Relaxed structures from a DFT study of B on Se's site in Ge4SeS3 (P-1)

They can include metastable forms and reference structures, such as a clean host or a free molecule. Learned potentials proposed many of the starting structures, and made any amorphous part.

A periodic cell (BGe32S24Se7, charge +1), relaxed in r2SCAN+rVV10 with forces of up to 0.18 eV/Å left:
64
Lattice="2.3529 -11.3034 -0.0003 -11.5463 -0.0593 -0.0006 -3.515 2.8268 -10.6645" pbc="T T T"
Ge -1.083 -7.487 -9.571
Ge -10.225 -4.677 -9.406
Ge -4.607 -4.612 -9.372
Ge -13.724 -1.927 -9.384
Ge -7.932 -1.801 -9.422
Ge -11.418 0.979 -9.426
Ge -7.025 -7.433 -9.319
S -12.701 -5.122 -9.286
Ge -5.608 1.004 -9.331
S -10.322 -2.268 -9.115
S -4.573 -2.207 -9.074
S -13.757 0.444 -9.098
S -7.995 0.607 -9.053
S -9.434 -7.961 -8.982
S -3.404 -7.876 -9.045
S -7.003 -5.016 -8.985
Ge -11.288 -7.93 -7.412
S -10.918 0.582 -7.065
S -4.021 -5.039 -7.044
S -5.003 0.682 -7.004
Se -6.377 -7.828 -6.902
S -9.874 -4.912 -6.916
Ge -1.643 -4.781 -6.901
Se -1.666 -2.268 -6.918
Se -7.439 -2.156 -6.916
Ge -3.85 -7.443 -6.718
Ge -10.694 -1.817 -6.723
Ge -4.907 -1.719 -6.682
Ge -8.547 0.943 -6.7
Ge -2.543 1.002 -6.727
Ge -7.351 -4.655 -6.591
B -10.75 -6.357 -6.201
Se -10.959 -6.422 -4.206
Ge -9.888 -9.584 -4.052
Ge -2.063 -6.737 -4.063
Ge -4.167 -9.57 -4.022
Ge -7.695 -6.851 -3.972
Ge -5.273 -3.894 -3.968
Ge -11.059 -3.812 -4.005
Ge -8.82 -1.157 -3.991
Ge -3.053 -1.1 -3.994
S -1.803 -9.111 -3.775
Se -5.146 -6.442 -3.759
Se -12.09 -0.796 -3.779
Se -6.317 -0.777 -3.781
S -7.532 -9.242 -3.68
S -8.679 -3.558 -3.679
S -2.91 -3.513 -3.682
S 1.091 -9.144 -1.691
S -2.237 -6.362 -1.661
S 0.045 -3.638 -1.66
S -4.597 -9.234 -1.634
S -8.021 -6.402 -1.592
S -5.758 -3.555 -1.619
S -9.223 -0.75 -1.614
S -3.452 -0.649 -1.634
Ge -1.291 -9.531 -1.399
Ge -7.001 -9.653 -1.32
Ge -4.627 -6.819 -1.283
Ge -8.146 -3.96 -1.321
Ge -2.357 -3.936 -1.339
Ge -11.587 -1.21 -1.273
Ge -5.817 -1.118 -1.285
Ge -10.249 -6.957 -0.804

A periodic cell (BGe32S24Se7, charge +2, atomic moments summing to 0.6 μB), relaxed in r2SCAN+rVV10 with forces of up to 0.15 eV/Å left:
64
Lattice="2.3529 -11.3034 -0.0003 -11.5463 -0.0593 -0.0006 -3.515 2.8268 -10.6645" pbc="T T T"
Ge -1.124 -7.489 -9.621
Ge -10.231 -4.657 -9.419
Ge -4.613 -4.614 -9.382
Ge -13.727 -1.944 -9.387
Ge -7.923 -1.809 -9.43
Ge -11.397 0.961 -9.396
Ge -5.62 0.991 -9.373
Ge -7.004 -7.428 -9.32
S -12.716 -5.116 -9.286
S -3.41 -7.89 -9.086
S -10.316 -2.255 -9.117
S -4.573 -2.206 -9.074
S -13.744 0.433 -9.1
S -7.991 0.596 -9.066
S -9.423 -7.971 -8.964
S -7.002 -5.018 -8.988
Ge -11.259 -7.913 -7.438
S -4.031 -5.036 -7.044
S -10.896 0.572 -7.038
S -5.003 0.675 -7.024
Se -6.351 -7.834 -6.902
S -9.882 -4.886 -6.921
Ge -1.663 -4.775 -6.888
Se -1.661 -2.266 -6.913
Se -7.432 -2.162 -6.916
Ge -2.621 1.005 -6.779
Ge -3.839 -7.437 -6.72
Ge -10.673 -1.83 -6.723
Ge -4.909 -1.743 -6.691
Ge -8.524 0.936 -6.701
Ge -7.351 -4.662 -6.589
B -10.763 -6.317 -6.202
Se -10.96 -6.426 -4.215
Ge -9.885 -9.57 -4.021
Ge -4.179 -9.568 -4.011
Ge -7.686 -6.856 -3.951
Ge -2.071 -6.731 -4.048
Ge -5.275 -3.894 -3.98
Ge -11.053 -3.807 -3.998
Ge -8.807 -1.179 -4.015
Ge -3.055 -1.091 -3.998
S -1.819 -9.102 -3.756
Se -5.137 -6.442 -3.767
Se -6.314 -0.776 -3.771
S -8.679 -3.578 -3.677
S -2.917 -3.496 -3.69
Se -12.093 -0.795 -3.743
S -7.523 -9.248 -3.645
S 1.09 -9.15 -1.665
S -2.235 -6.342 -1.655
S -4.627 -9.227 -1.62
S -8.002 -6.415 -1.569
S -5.756 -3.559 -1.629
S 0.031 -3.593 -1.638
S -9.208 -0.776 -1.629
S -3.467 -0.643 -1.649
Ge -1.298 -9.53 -1.389
Ge -6.996 -9.689 -1.309
Ge -4.637 -6.8 -1.286
Ge -8.133 -3.963 -1.313
Ge -2.38 -3.917 -1.339
Ge -11.56 -1.207 -1.276
Ge -5.823 -1.129 -1.28
Ge -10.238 -6.947 -0.797

A periodic cell (BGe32S24Se7, charge -1), relaxed in r2SCAN+rVV10:
64
Lattice="2.3529 -11.3034 -0.0003 -11.5463 -0.0593 -0.0006 -3.515 2.8268 -10.6645" pbc="T T T"
Ge -12.61 -7.635 -9.653
S -12.568 -5.228 -9.369
Ge -10.072 -4.714 -9.394
Ge -7.871 -1.78 -9.383
Ge -4.643 -4.59 -9.265
Ge -13.677 -2.05 -9.28
Ge -11.401 0.907 -9.339
Ge -5.651 1.122 -9.274
Ge -7.039 -7.502 -9.205
S -10.248 -2.266 -9.152
S -3.407 -7.738 -9.067
S -7.066 -5.05 -9.08
S -4.543 -2.14 -9.094
S -9.472 -8.02 -9
S -13.721 0.322 -9.028
S -8.008 0.621 -9.009
Ge -11.304 -7.935 -7.456
Ge -1.467 -5.28 -7.044
S -9.834 -4.905 -7.042
S -10.946 0.463 -7.028
S -5.015 0.795 -6.984
Se -6.39 -7.845 -6.85
S -4.534 -4.791 -6.92
Se -1.572 -2.661 -6.876
Se -7.343 -2.222 -6.906
Ge -3.501 -6.949 -6.766
Ge -10.65 -2.057 -6.75
Ge -4.875 -1.632 -6.719
Ge -8.61 0.982 -6.651
Ge -2.537 1.003 -6.684
Ge -7.064 -4.808 -6.648
B -11.126 -6.106 -6.408
Se -10.999 -6.4 -4.347
Ge -9.917 -9.581 -4.081
Ge -4.182 -9.518 -4.057
Ge -7.775 -6.818 -4.023
Ge -2.059 -6.708 -4.004
Ge -11.047 -3.833 -4.007
Ge -8.818 -1.166 -4.023
Ge -3.058 -1.112 -3.981
Ge -5.3 -3.856 -3.921
S -1.808 -9.097 -3.765
Se -5.213 -6.394 -3.756
Se -12.107 -0.801 -3.773
Se -6.324 -0.731 -3.769
S -7.569 -9.229 -3.699
S -8.662 -3.559 -3.666
S -2.923 -3.512 -3.626
S -4.603 -9.21 -1.662
S 1.083 -9.116 -1.725
S 0.08 -3.674 -1.663
S -8.086 -6.379 -1.61
S -2.248 -6.337 -1.614
S -5.776 -3.517 -1.579
S -9.227 -0.734 -1.637
S -3.472 -0.614 -1.614
Ge -1.282 -9.493 -1.384
Ge -7.012 -9.636 -1.339
Ge -4.666 -6.802 -1.29
Ge -8.173 -3.943 -1.304
Ge -2.313 -3.924 -1.293
Ge -11.579 -1.207 -1.264
Ge -5.841 -1.075 -1.262
Ge -10.269 -6.93 -0.766

A periodic cell (BGe72S54Se17, atomic moments summing to 0.5 μB), relaxed in r2SCAN+rVV10:
144
Lattice="6.8548 8.5378 -10.6638 6.9353 8.5062 10.6651 10.3842 -8.4173 -10.6642" pbc="T T T"
Ge 14.59 1.157 -17.431
Se 18.962 2.27 -14.826
Ge 14.236 -0.933 -14.682
Ge 16.381 1.867 -14.694
Ge 18.832 4.857 -14.678
Ge 13.057 4.726 -14.641
Se 14.356 -3.457 -14.427
S 16.61 -0.531 -14.393
Se 13.214 2.195 -14.424
S 15.421 5.1 -14.337
S 21.2 5.139 -14.327
S 11.431 -3.43 -12.255
S 13.762 -0.618 -12.308
S 10.281 2.236 -12.264
S 16.139 2.247 -12.315
S 12.554 5.044 -12.283
S 18.36 5.012 -12.311
Ge 11.36 -1.005 -11.987
Ge 10.167 4.659 -11.975
Ge 15.974 4.659 -11.998
Ge 13.744 1.796 -11.948
Ge 12.487 7.466 -11.926
Ge 18.303 7.451 -11.915
Ge 10.523 -7.273 -9.546
Ge 9.307 -1.713 -9.417
Ge 15.055 -1.693 -9.42
Ge 11.614 1.153 -9.398
Ge 17.354 1.176 -9.355
Ge 8.158 3.937 -9.413
Ge 13.88 4.015 -9.443
Ge 19.661 4.048 -9.398
Ge 10.443 6.809 -9.382
Ge 16.202 6.824 -9.364
Ge 12.719 -4.508 -9.332
Ge 22.076 6.839 -9.34
Ge 12.527 9.623 -9.309
S 10.34 -4.884 -9.105
S 12.68 -2.083 -9.091
S 9.226 0.717 -9.106
S 14.994 0.746 -9.085
S 11.509 3.566 -9.116
S 17.285 3.593 -9.095
S 13.826 6.425 -9.068
S 19.642 6.443 -9.095
S 21.976 9.255 -9.085
S 8.097 6.324 -9.043
S 10.167 9.13 -8.954
S 16.063 9.235 -9.048
Ge 8.171 9.19 -7.355
S 6.351 0.669 -7.052
S 7.521 -4.996 -7.031
S 12.109 0.757 -7.037
Se 14.373 3.611 -6.955
S 10.955 6.324 -7.011
S 5.282 6.39 -7.006
S 16.75 6.398 -7.013
Se 19.003 9.268 -6.96
S 13.114 -4.749 -6.88
Se 9.757 -2.079 -6.924
Se 8.606 3.533 -6.931
Se 20.158 3.647 -6.944
Se 13.106 9.24 -6.871
Ge 6.494 -1.732 -6.753
Ge 9.92 -4.664 -6.73
Ge 12.257 -1.649 -6.711
Ge 8.746 1.007 -6.742
Ge 14.476 1.093 -6.715
Ge 11.118 3.931 -6.734
Ge 5.389 3.99 -6.72
Ge 16.881 3.998 -6.72
Ge 13.301 6.715 -6.697
Ge 7.74 6.751 -6.666
Ge 19.123 6.756 -6.724
Ge 15.615 9.646 -6.676
B 8.68 10.756 -6.186
Ge 14.208 -0.996 -3.959
Ge 5.006 1.846 -3.96
Ge 10.761 1.867 -3.978
Ge 16.551 1.91 -4.028
Ge 7.232 4.626 -3.969
Ge 12.995 4.639 -3.97
Ge 18.769 4.679 -3.96
Ge 9.633 7.54 -3.967
Ge 15.391 7.562 -3.994
Ge 17.614 10.326 -3.955
Ge 14.191 13.22 -3.951
Ge 8.412 -1.028 -3.944
Ge 11.82 10.269 -3.936
Se 16.718 -0.607 -3.754
Se 15.511 5.038 -3.77
Se 5.149 -0.682 -3.749
Se 10.918 -0.647 -3.73
S 7.373 2.212 -3.67
S 13.126 2.235 -3.681
S 18.903 2.28 -3.695
Se 9.739 5.011 -3.731
S 17.759 7.926 -3.678
Se 14.348 10.687 -3.746
S 16.559 13.604 -3.669
S 12.004 7.868 -3.65
S 16.037 2.238 -1.668
S 2.227 -0.635 -1.58
S 8.009 -0.627 -1.583
S 13.803 -0.602 -1.59
S 4.528 2.161 -1.604
S 10.264 2.192 -1.609
S 6.805 5.048 -1.594
S 12.593 5.033 -1.592
S 9.119 7.82 -1.583
S 14.903 7.863 -1.623
S 11.489 10.708 -1.557
S 13.713 13.542 -1.599
Ge 6.716 7.478 -1.351
Ge 2.111 1.773 -1.298
Ge 7.871 1.793 -1.317
Ge 13.666 1.827 -1.332
Ge 4.442 4.583 -1.28
Ge 10.216 4.604 -1.257
Ge 15.976 4.646 -1.288
Ge 12.524 7.45 -1.308
Ge 14.841 10.285 -1.262
Ge 11.338 13.133 -1.3
Ge 13.646 15.995 -1.243
Ge 9.317 10.078 -0.636
Ge 11.576 1.133 1.241
Ge 10.407 6.679 1.178
Ge 8.067 3.884 1.308
Ge 13.928 3.929 1.289
Ge 12.868 9.632 1.263
S 10.402 9.18 1.477
S 11.513 3.549 1.591
S 8.034 6.318 1.56
S 13.856 6.35 1.558
S 12.702 12.033 1.576
S 5.654 3.495 1.682
S 7.514 9.164 3.635
S 8.626 3.517 3.657
Se 5.158 6.342 3.739
Se 10.904 6.419 3.678
Ge 11.007 3.888 3.948
Ge 7.669 6.73 3.935
Ge 9.861 9.559 3.919
Ge 5.229 3.806 4.044
Ge 9.567 7.468 6.722

A periodic cell (BGe72S54Se17, charge +2, atomic moments summing to 0.6 μB), relaxed in r2SCAN+rVV10 with forces of up to 0.11 eV/Å left:
144
Lattice="6.8548 8.5378 -10.6638 6.9353 8.5062 10.6651 10.3842 -8.4173 -10.6642" pbc="T T T"
Ge 14.66 1.045 -17.448
B 18.608 2.66 -17.032
Se 18.802 2.372 -15.001
Ge 14.229 -0.939 -14.665
Ge 16.276 1.856 -14.665
Ge 13.078 4.725 -14.617
Ge 18.811 4.946 -14.645
Se 14.349 -3.458 -14.411
S 16.599 -0.528 -14.372
Se 13.186 2.199 -14.398
S 15.446 5.086 -14.317
S 21.195 5.146 -14.312
S 11.406 -3.407 -12.269
S 13.748 -0.613 -12.303
S 16.139 2.248 -12.305
S 12.564 5.041 -12.263
S 18.366 5.023 -12.29
S 10.263 2.233 -12.229
Ge 11.345 -0.979 -11.99
Ge 10.176 4.656 -11.963
Ge 15.974 4.662 -11.981
Ge 13.737 1.799 -11.924
Ge 12.495 7.459 -11.9
Ge 18.287 7.468 -11.908
Ge 10.404 -7.333 -9.69
Ge 12.782 -4.435 -9.493
Ge 9.307 -1.746 -9.414
Ge 15.093 -1.643 -9.443
Ge 11.62 1.136 -9.361
Ge 8.159 3.884 -9.398
Ge 13.868 4.027 -9.426
Ge 19.657 4.036 -9.37
Ge 22.034 6.797 -9.405
S 10.343 -4.899 -9.323
Ge 17.368 1.186 -9.321
Ge 10.43 6.815 -9.315
Ge 16.194 6.843 -9.346
S 12.71 -2.025 -9.162
S 21.918 9.229 -9.164
Ge 12.482 9.672 -9.214
S 15.01 0.774 -9.074
S 11.495 3.562 -9.09
S 17.289 3.599 -9.082
S 8.098 6.28 -9.056
S 19.637 6.432 -9.085
S 9.235 0.644 -9.027
S 13.816 6.445 -9.044
S 16.082 9.26 -9.017
S 10.061 9.155 -8.814
Ge 8.104 9.249 -7.452
Ge 10.007 -4.712 -7.055
S 7.718 -5.076 -6.994
S 13.043 -4.661 -7.042
S 6.326 0.683 -7.021
S 12.117 0.722 -7.019
S 10.953 6.32 -6.971
S 5.284 6.384 -7.045
S 16.762 6.412 -7
Se 9.895 -2.288 -6.892
Se 15.543 -2.055 -6.925
Se 8.604 3.527 -6.905
Se 14.358 3.626 -6.939
Se 20.163 3.648 -6.913
Se 19.076 9.27 -6.943
Ge 12.399 -1.718 -6.75
Se 13.12 9.258 -6.829
Ge 6.483 -1.712 -6.694
Ge 8.708 1.015 -6.675
Ge 14.472 1.108 -6.695
Ge 11.129 3.919 -6.714
Ge 5.39 3.959 -6.719
Ge 16.869 4.01 -6.71
Ge 13.31 6.714 -6.677
Ge 19.131 6.742 -6.703
Ge 7.669 6.776 -6.739
Ge 15.639 9.668 -6.653
Ge 14.206 -0.988 -3.954
Ge 16.544 1.918 -4.007
Ge 18.766 4.682 -3.956
Ge 9.642 7.566 -3.953
Ge 15.376 7.586 -3.969
Ge 8.421 -1.04 -3.918
Ge 4.992 1.839 -3.941
Ge 10.73 1.893 -3.948
Ge 7.214 4.635 -3.931
Ge 12.956 4.669 -3.945
Ge 11.802 10.273 -3.919
Ge 17.592 10.34 -3.926
Ge 14.203 13.221 -3.948
Se 15.481 5.055 -3.787
Se 5.161 -0.684 -3.733
Se 10.914 -0.615 -3.719
Se 16.708 -0.599 -3.712
S 13.097 2.262 -3.678
Se 9.721 5.034 -3.707
S 17.751 7.939 -3.673
Se 14.327 10.694 -3.714
S 16.571 13.584 -3.662
S 7.349 2.221 -3.631
S 18.903 2.281 -3.635
S 12.013 7.876 -3.624
S 15.995 2.274 -1.669
S 2.253 -0.662 -1.579
S 8.017 -0.632 -1.563
S 13.788 -0.576 -1.597
S 4.482 2.165 -1.571
S 10.243 2.213 -1.578
S 12.586 5.045 -1.56
S 6.798 5.051 -1.569
S 9.112 7.855 -1.579
S 14.904 7.87 -1.591
S 13.724 13.549 -1.581
S 11.456 10.724 -1.54
Ge 2.115 1.731 -1.299
Ge 7.862 1.784 -1.282
Ge 13.623 1.847 -1.344
Ge 4.433 4.601 -1.272
Ge 15.944 4.692 -1.325
Ge 6.718 7.494 -1.332
Ge 12.52 7.464 -1.285
Ge 11.328 13.142 -1.289
Ge 10.202 4.626 -1.236
Ge 14.829 10.287 -1.232
Ge 13.687 15.964 -1.248
Ge 9.294 10.102 -0.605
Ge 10.413 6.689 1.201
Ge 11.597 1.147 1.262
Ge 8.072 3.914 1.336
Ge 13.937 3.94 1.279
Ge 12.85 9.616 1.277
S 10.392 9.183 1.508
S 8.041 6.338 1.579
S 13.876 6.338 1.61
S 12.701 12.019 1.581
S 5.644 3.524 1.721
S 11.564 3.557 1.653
S 8.63 3.539 3.689
Se 10.908 6.427 3.708
S 7.52 9.17 3.674
Ge 9.868 9.553 3.949
Ge 11.004 3.905 4.008
Ge 7.679 6.741 3.955
Ge 5.159 3.836 4.079
Ge 9.593 7.445 6.708

A periodic cell (BGe72S54Se17, charge -3), relaxed in r2SCAN+rVV10:
144
Lattice="6.8548 8.5378 -10.6638 6.9353 8.5062 10.6651 10.3842 -8.4173 -10.6642" pbc="T T T"
Ge 17.521 1.051 -19.631
Ge 14.6 1.134 -17.471
Ge 16.949 1.503 -15.972
Ge 14.336 -0.914 -14.672
Ge 18.88 4.738 -14.65
Ge 13.13 4.713 -14.641
Se 13.288 2.206 -14.4
S 15.473 5.087 -14.319
S 21.256 5.163 -14.333
S 11.482 -3.41 -12.267
S 13.821 -0.601 -12.291
S 10.317 2.241 -12.27
S 16.105 2.257 -12.261
S 12.603 5.052 -12.269
S 18.39 5.06 -12.277
Ge 11.434 -0.976 -11.995
Ge 10.218 4.651 -11.974
Ge 13.826 1.842 -11.894
Ge 15.99 4.575 -11.937
Ge 12.536 7.467 -11.917
Ge 18.303 7.468 -11.924
Ge 17.36 1.213 -9.469
Ge 13.902 4.001 -9.453
Ge 12.805 -4.519 -9.352
Ge 9.342 -1.705 -9.404
Ge 15.068 -1.637 -9.448
Ge 11.657 1.135 -9.383
Ge 8.156 3.991 -9.425
Ge 19.67 4.045 -9.442
Ge 10.438 6.818 -9.401
Ge 16.238 6.809 -9.386
Ge 22.019 6.858 -9.341
S 10.449 -4.982 -9.102
S 12.697 -2.061 -9.112
S 9.267 0.713 -9.092
S 14.996 0.778 -9.081
S 11.533 3.56 -9.097
S 17.292 3.617 -9.088
S 8.08 6.381 -9.089
S 13.846 6.415 -9.089
S 19.595 6.452 -9.101
S 10.366 9.208 -9.08
S 16.15 9.239 -9.098
S 21.971 9.258 -9.106
S 7.606 -5 -7.052
Se 15.556 -2.043 -6.955
S 6.399 0.687 -7.023
S 12.165 0.723 -7.011
Se 14.393 3.604 -6.955
S 5.17 6.389 -7.018
S 10.974 6.377 -7.024
S 16.751 6.399 -7.015
Se 9.805 -2.084 -6.92
Se 8.621 3.579 -6.945
B 7.588 9.106 -6.948
Se 13.224 9.256 -6.94
Se 18.984 9.28 -6.921
Ge 9.981 -4.653 -6.802
Ge 6.536 -1.712 -6.735
Ge 12.316 -1.692 -6.736
Ge 8.779 1.056 -6.728
Ge 14.534 1.079 -6.706
Ge 5.367 4.023 -6.722
Ge 11.116 3.982 -6.728
Ge 16.897 3.997 -6.717
Ge 13.339 6.735 -6.719
Ge 19.133 6.749 -6.727
Ge 7.594 7.003 -6.681
Ge 9.647 9.546 -6.683
Ge 15.726 9.636 -6.731
Ge 9.622 7.562 -4.051
Ge 8.452 -1.071 -3.957
Ge 14.259 -0.991 -3.954
Ge 5.048 1.859 -3.962
Ge 10.805 1.883 -3.973
Ge 16.599 1.913 -3.975
Ge 7.237 4.678 -3.992
Ge 13.046 4.666 -3.976
Ge 18.829 4.655 -3.959
Ge 15.438 7.594 -3.987
Ge 11.799 10.349 -4.026
Ge 17.722 10.356 -3.972
Ge 14.246 13.226 -3.961
Se 9.764 5.034 -3.773
Se 15.557 5.057 -3.754
S 6.298 7.7 -3.808
Se 8.74 10.675 -3.835
Se 14.386 10.707 -3.767
Se 5.187 -0.674 -3.743
Se 10.96 -0.644 -3.74
S 7.41 2.22 -3.681
S 13.178 2.262 -3.675
Se 3.998 4.953 -3.746
S 11.992 7.932 -3.72
S 17.812 7.939 -3.678
S 16.621 13.595 -3.668
S 18.958 2.266 -3.635
S 9.125 7.885 -1.669
S 2.296 -0.659 -1.572
S 8.047 -0.615 -1.596
S 13.819 -0.582 -1.595
S 4.566 2.16 -1.593
S 10.316 2.224 -1.614
S 16.1 2.237 -1.618
S 6.87 5.024 -1.592
S 12.623 5.091 -1.618
S 14.912 7.9 -1.631
S 11.468 10.719 -1.604
S 13.77 13.528 -1.593
Ge 6.725 7.506 -1.469
Ge 12.513 7.526 -1.37
Ge 9.042 10.294 -1.354
Ge 7.914 1.813 -1.336
Ge 13.722 1.84 -1.316
Ge 4.51 4.581 -1.254
Ge 10.24 4.645 -1.293
Ge 16.045 4.647 -1.264
Ge 14.864 10.33 -1.297
Ge 11.382 13.125 -1.307
Ge 2.171 1.753 -1.232
Ge 13.724 15.955 -1.15
Ge 10.459 6.813 1.222
Ge 5.859 1.092 1.25
Ge 11.671 1.125 1.253
Ge 8.179 3.936 1.283
Ge 13.996 3.947 1.275
Ge 12.807 9.639 1.285
S 5.801 3.519 1.59
S 11.605 3.549 1.575
S 8.089 6.365 1.566
S 13.891 6.372 1.569
S 10.414 9.226 1.576
S 12.706 12.053 1.579
S 2.891 3.521 3.64
S 8.728 3.512 3.639
S 7.54 9.178 3.605
Se 10.957 6.402 3.704
Se 9.785 12.065 3.711
Ge 11.095 3.87 3.939
Ge 7.675 6.785 3.931
Ge 9.9 9.538 3.94
Ge 5.238 3.824 3.953
Ge 9.613 7.454 6.722
Se 6.367 7.82 6.97

A periodic cell (BGe72S54Se17, charge -1), relaxed in r2SCAN+rVV10:
144
Lattice="6.8548 8.5378 -10.6638 6.9353 8.5062 10.6651 10.3842 -8.4173 -10.6642" pbc="T T T"
Ge 17.575 1.014 -19.743
Ge 14.56 1.213 -17.322
Ge 17.131 1.326 -16
Ge 14.276 -0.858 -14.732
Ge 13.123 4.735 -14.669
Ge 18.797 4.787 -14.699
S 16.663 -0.587 -14.602
Se 14.404 -3.401 -14.485
Se 13.297 2.223 -14.412
S 21.189 5.151 -14.42
S 15.471 5.095 -14.345
S 11.511 -3.421 -12.296
S 13.851 -0.594 -12.345
S 10.34 2.243 -12.31
S 16.111 2.267 -12.292
S 12.601 5.066 -12.302
S 18.392 5.052 -12.319
Ge 11.46 -0.985 -12.026
Ge 15.995 4.583 -11.958
Ge 10.217 4.659 -12.023
Ge 12.542 7.481 -11.963
Ge 18.325 7.467 -11.957
Ge 13.842 1.842 -11.906
Ge 9.341 -1.692 -9.461
Ge 15.098 -1.657 -9.478
Ge 17.378 1.217 -9.494
Ge 8.165 3.962 -9.495
Ge 13.924 4.003 -9.489
Ge 19.711 4.047 -9.466
Ge 12.822 -4.538 -9.404
Ge 11.666 1.138 -9.431
Ge 10.477 6.797 -9.443
Ge 16.254 6.818 -9.426
Ge 22.056 6.873 -9.373
S 8.1 6.369 -9.156
S 12.725 -2.097 -9.132
S 9.271 0.726 -9.135
S 15.016 0.763 -9.114
S 11.552 3.56 -9.142
S 17.327 3.622 -9.123
S 13.866 6.418 -9.127
S 19.652 6.462 -9.104
S 10.381 9.214 -9.148
S 16.153 9.249 -9.132
S 10.496 -5.062 -8.991
S 22.073 9.25 -8.949
S 6.409 0.693 -7.072
S 12.183 0.725 -7.057
S 5.285 6.321 -7.052
S 10.992 6.375 -7.073
S 16.77 6.399 -7.053
S 7.59 -4.955 -7.024
Se 9.817 -2.064 -6.971
Se 8.633 3.584 -6.999
Se 14.415 3.604 -6.991
B 7.718 9.008 -6.989
Se 13.229 9.261 -6.991
Se 18.982 9.294 -6.946
Ge 6.547 -1.704 -6.765
Ge 12.326 -1.672 -6.767
Ge 8.787 1.058 -6.764
Ge 5.421 3.924 -6.784
Ge 11.137 3.975 -6.778
Ge 16.918 3.995 -6.754
Ge 13.361 6.733 -6.76
Ge 7.599 6.893 -6.807
Ge 9.747 9.61 -6.807
Ge 15.74 9.646 -6.762
Ge 9.945 -4.6 -6.7
Ge 14.555 1.081 -6.743
Ge 19.133 6.76 -6.739
Ge 7.305 4.617 -4.077
Ge 9.695 7.522 -4.099
Ge 11.913 10.293 -4.109
Ge 8.467 -1.062 -3.994
Ge 14.235 -0.982 -4.007
Ge 5.071 1.866 -4.012
Ge 10.839 1.87 -4.01
Ge 16.616 1.916 -4.016
Ge 13.075 4.653 -4.014
Ge 18.836 4.681 -4.003
Ge 15.469 7.579 -4.013
Ge 17.736 10.345 -4.014
Ge 14.253 13.221 -4.015
Se 8.624 10.673 -3.936
Se 5.2 -0.663 -3.786
Se 10.983 -0.659 -3.776
Se 9.818 5 -3.805
Se 15.582 5.044 -3.787
Se 14.424 10.69 -3.799
S 7.445 2.209 -3.715
S 13.215 2.247 -3.718
S 18.986 2.282 -3.71
S 12.062 7.887 -3.749
S 17.845 7.93 -3.708
S 16.62 13.597 -3.713
S 4.574 2.199 -1.656
S 6.875 5.101 -1.71
S 9.152 7.879 -1.732
S 14.962 7.888 -1.651
S 11.406 10.724 -1.732
S 13.735 13.537 -1.662
S 2.289 -0.646 -1.633
S 8.063 -0.616 -1.63
S 13.846 -0.591 -1.63
S 10.357 2.197 -1.643
S 16.13 2.226 -1.649
S 12.67 5.061 -1.645
Ge 6.763 7.547 -1.511
Ge 7.956 1.802 -1.362
Ge 13.746 1.833 -1.369
Ge 12.566 7.491 -1.387
Ge 9.022 10.274 -1.399
Ge 11.334 13.133 -1.405
Ge 2.177 1.778 -1.332
Ge 4.518 4.63 -1.339
Ge 10.291 4.616 -1.315
Ge 16.07 4.639 -1.305
Ge 14.901 10.313 -1.319
Ge 13.696 15.967 -1.273
Ge 5.896 1.106 1.187
Ge 11.683 1.137 1.219
Ge 8.234 3.939 1.24
Ge 10.491 6.801 1.183
Ge 12.823 9.611 1.233
Ge 14.018 3.942 1.258
S 5.849 3.525 1.522
S 11.627 3.554 1.543
S 8.117 6.364 1.508
S 13.902 6.366 1.534
S 10.43 9.216 1.514
S 12.722 12.029 1.508
S 2.987 3.452 3.599
S 8.748 3.518 3.601
S 7.563 9.178 3.558
Se 5.201 6.351 3.665
Se 10.974 6.41 3.67
Se 9.825 12.065 3.674
Ge 5.357 3.809 3.892
Ge 11.114 3.881 3.91
Ge 7.709 6.785 3.875
Ge 9.926 9.531 3.882
Ge 9.623 7.463 6.669
Se 6.365 7.808 6.878
